When Al5BNP3As2 (Pm) (-1% biaxial strain in the (100) plane) is calculated with CAM-B3LYP (remark: doubtful), the computed VBM–CBM gap is 3.47 eV.